Relaxed structures from a DFT study of the aqueous cleavage of the B-O bond of B(OH)2-OSi(OH)3 (a cluster model of borosilicate glass) by H3PO4; 6 further explicit waters

They can include metastable forms and fragments. Learned potentials proposed many of the starting structures.

The reactants' complex (1 B, 20 H, 16 O, 1 P and 1 Si atoms, singlet), relaxed in B3LYP-D4 in a continuum of water:
39
pbc="F F F"
O 2.07 -0.876 -0.587
Si 1.246 -0.899 -1.996
O 2.39 -1.278 -3.096
O 0.56 0.548 -2.31
O 0.074 -2.032 -1.998
B -1.069 -2.474 -1.38
O -1.94 -3.202 -2.148
O -1.357 -2.241 -0.063
O -1.565 0.042 2.92
P -0.217 0.385 2.206
O -0.517 1.661 1.347
O 0.696 0.774 3.408
O 0.332 -0.746 1.385
O -2.959 1.405 -0.148
O 1.104 2.452 -0.399
O -3.352 -0.967 1.303
O 3.193 1.054 3.002
O -2.041 0.588 -2.558
O 3.506 1.287 0.321
H 1.498 -0.801 0.226
H 2.17 -1.22 -4.037
H -0.441 0.587 -2.439
H -2.719 -3.503 -1.657
H -0.696 -1.708 0.45
H -2.822 -1.593 0.757
H 0.196 1.974 0.641
H 1.708 0.872 3.221
H -2.144 1.626 0.346
H -3.288 0.605 0.313
H 2.019 2.21 -0.126
H 0.914 1.846 -1.155
H -2.289 -0.354 2.33
H -4.096 -1.47 1.669
H 3.683 0.273 3.304
H 3.377 1.123 2.028
H -2.412 0.903 -1.689
H -2.367 1.215 -3.221
H 4.371 1.479 -0.072
H 3.185 0.456 -0.1

The products' complex (1 B, 20 H, 16 O, 1 P and 1 Si atoms, singlet), relaxed in B3LYP-D4 in a continuum of water:
39
pbc="F F F"
O -1.047 4.708 0.063
Si -0.499 3.342 -0.65
O 0.855 3.003 0.206
O -0.198 3.668 -2.228
O -1.568 2.113 -0.632
B 0.006 -0.032 -1.975
O 0.672 0.89 -2.734
O -1.181 -0.571 -2.386
O 0.491 -0.502 -0.767
P 1.997 -0.354 -0.188
O 2.782 -1.553 -0.609
O 1.771 -0.46 1.382
O 2.484 1.017 -0.582
O 1.188 -3.777 -0.905
O 0.583 -2.72 2.428
O -1.688 -2.152 1.376
O 0.474 1.537 2.469
O -1.428 -3.007 -0.985
O -1.842 0.465 1.538
H -1.916 5.049 -0.196
H 1.488 2.306 -0.128
H 0.003 2.886 -2.773
H 1.521 1.145 -2.316
H -1.501 -0.235 -3.237
H -1.687 1.541 0.165
H 1.792 -2.996 -0.828
H 1.31 0.318 1.828
H -0.478 -3.299 -1.007
H 1.492 -4.258 -1.688
H 0.952 -3.514 2.008
H 1.121 -1.971 2.082
H -0.799 -2.408 1.824
H -1.751 -1.141 1.403
H 0.629 2.253 1.806
H 0.736 1.883 3.336
H -1.462 -2.228 -1.578
H -1.615 -2.474 0.38
H -1.064 0.82 2.039
H -2.623 0.709 2.059

An intermediate (1 B, 20 H, 16 O, 1 P and 1 Si atoms, singlet), relaxed in B3LYP-D4 in a continuum of water:
39
pbc="F F F"
O 2.656 0.064 -0.873
Si 1.462 -0.388 -1.913
O 2.124 -0.71 -3.379
O 0.471 0.903 -2.183
O 0.658 -1.676 -1.368
B -0.212 -1.793 -0.202
O -1.579 -2.12 -0.558
O 0.354 -2.755 0.722
O -1.222 -0.402 2.754
P -0.319 0.391 1.745
O -0.814 1.796 1.515
O 1.095 0.464 2.432
O -0.215 -0.369 0.424
O -3.064 1.77 -0.13
O 0.439 2.865 -0.463
O -3.103 -1.714 1.608
O 2.579 -1.435 1.416
O -2.094 0.218 -2.13
O 2.916 2.627 0.071
H 2.732 -0.474 -0.045
H 2.819 -1.383 -3.43
H -0.504 0.676 -2.248
H -1.901 -1.449 -1.194
H -0.237 -2.936 1.467
H -2.022 -0.89 2.334
H -0.084 2.496 0.341
H 1.732 -0.267 2.156
H -2.316 1.81 0.51
H -3.783 1.333 0.353
H 1.433 2.884 -0.179
H 0.413 2.132 -1.168
H -3.854 -1.155 1.355
H -2.615 -1.91 0.757
H 3.299 -1.907 1.859
H 1.852 -2.093 1.23
H -2.508 0.793 -1.432
H -2.633 0.334 -2.927
H 2.943 1.691 -0.249
H 3.103 2.58 1.022

An intermediate (1 B, 20 H, 16 O, 1 P and 1 Si atoms, singlet), relaxed in B3LYP-D4 in a continuum of water:
39
pbc="F F F"
O -1.007 -1.516 2.539
Si 0.06 -0.685 1.639
O -0.276 0.898 1.829
O 1.564 -1.066 2.073
O -0.221 -1.16 0.044
B 0.606 -0.802 -1.278
O 1.235 -1.974 -1.757
O -0.285 -0.2 -2.22
O 2.956 2.203 -0.477
P 2.881 0.797 -1.163
O 4.058 -0.05 -0.852
O 2.848 1.017 -2.74
O 1.505 0.239 -0.725
O 0.616 2.946 0.29
O -3.554 -1.072 1.641
O -1.34 2.188 -1.356
O 3.15 -2.317 0.346
O -2.867 1.481 0.953
O -2.374 -2.386 -0.415
H -1.97 -1.388 2.356
H 0.186 1.612 1.32
H 2.166 -1.582 1.467
H 1.861 -2.334 -1.1
H -0.78 -0.85 -2.738
H -3.508 -0.109 1.42
H -1.1 -1.688 -0.165
H 2.11 1.563 -3.065
H 0.469 3.85 0.61
H 2.051 2.577 -0.189
H -4.382 -1.213 2.124
H -0.097 2.757 -0.391
H -1.018 1.32 -1.702
H -1.991 1.954 -0.661
H 3.646 -1.563 -0.06
H 3.812 -2.956 0.649
H -3.309 2.229 1.384
H -1.995 1.394 1.402
H -2.724 -2.131 -1.283
H -2.986 -1.983 0.251

The products' complex (1 B, 20 H, 16 O, 1 P and 1 Si atoms, singlet), relaxed in B3LYP-D4 in a continuum of water:
39
pbc="F F F"
O -2.032 -1.601 -0.04
Si -1.196 -2.256 1.234
O -0.978 -3.851 0.967
O -2.133 -2.134 2.564
O 0.193 -1.45 1.49
B 0.127 1.318 1.586
O -1.07 1.31 2.229
O 1.303 1.42 2.275
O -0.914 2.953 -1.317
P -0.742 1.448 -1.015
O -0.231 0.673 -2.176
O -2.133 0.952 -0.476
O 0.272 1.333 0.197
O -0.467 4.606 0.511
O 0.49 -3.958 -1.347
O 2.398 -0.151 -2.19
O -1.004 -1.943 -2.481
O 2.005 4.115 1.512
O 2.164 -2.027 -0.189
H -1.738 -1.849 -0.96
H -0.471 -4.074 0.148
H -2.122 -1.305 3.065
H -1.84 1.265 1.637
H 2.682 4.137 0.817
H 0.695 -4.736 -1.886
H 0.957 -1.603 0.859
H -2.169 -0.047 -0.283
H -0.748 3.637 -0.534
H -1.08 4.489 1.254
H -0.003 -3.335 -1.931
H 2.962 0.601 -1.952
H 1.189 1.394 3.238
H 1.484 0.214 -2.214
H -0.691 -1.005 -2.487
H -1.599 -2.034 -3.241
H 0.441 4.44 0.885
H 1.966 3.179 1.796
H 2.285 -1.339 -0.89
H 1.746 -2.784 -0.653

An intermediate (1 B, 20 H, 16 O, 1 P and 1 Si atoms, singlet), relaxed in B3LYP-D4 in a continuum of water:
39
pbc="F F F"
O 2.689 0.054 -0.806
Si 1.515 -0.409 -1.852
O 2.321 -0.864 -3.205
O 0.529 0.86 -2.198
O 0.663 -1.661 -1.268
B -0.169 -1.712 -0.103
O -1.605 -2.014 -0.576
O 0.279 -2.724 0.809
O -1.423 -0.301 2.76
P -0.431 0.353 1.862
O -0.878 1.821 1.528
O 0.998 0.5 2.521
O -0.225 -0.341 0.497
O -3.208 1.705 -0.145
O 0.476 2.929 -0.302
O -3.139 -1.941 1.479
O 2.57 -1.37 1.526
O -2.095 0.129 -2.016
O 3.114 2.559 0.288
H 2.752 -0.463 0.035
H 1.815 -0.977 -4.024
H -0.442 0.653 -2.203
H -1.902 -1.264 -1.184
H -0.296 -2.828 1.581
H -3.203 -2.788 1.947
H -0.297 2.301 0.805
H 1.666 -0.193 2.232
H -2.48 1.835 0.498
H -3.45 2.598 -0.435
H 1.429 2.946 -0.035
H 0.458 2.26 -1.024
H -2.264 -2.042 0.211
H -2.565 -1.361 2.046
H 1.882 -2.061 1.359
H 3.302 -1.798 1.995
H -2.553 0.754 -1.387
H -2.642 0.095 -2.816
H 3.063 1.683 -0.161
H 3.744 3.077 -0.236

A reactant or product on its own (15 H, 10 O and 1 P atoms, singlet), relaxed in B3LYP-D4 in a continuum of water:
26
pbc="F F F"
O -0.65 2.488 -0.062
O -2.154 -0.008 2.586
O 0.545 -2.053 -3.669
O 1.841 0.065 2.087
O -0.147 1.814 2.521
O 2.449 -0.629 -2.365
O 0.749 -0.809 -0.232
P -0.701 -1.058 -0.51
O -0.963 -2.156 -1.59
O -1.432 0.234 -1.025
O -1.492 -1.623 0.715
H -1.361 3.146 -0.11
H -0.478 2.353 0.905
H -1.472 0.711 2.631
H -2.988 0.44 2.374
H 1.313 -1.527 -3.321
H 0.163 -1.516 -4.381
H 1.478 -0.277 1.232
H 2.697 0.458 1.86
H 0.028 2.445 3.235
H 0.661 1.235 2.446
H 1.912 -0.669 -1.535
H 3.255 -1.13 -2.172
H -0.386 -2.103 -2.437
H -1.114 1.127 -0.637
H -1.753 -0.957 1.454
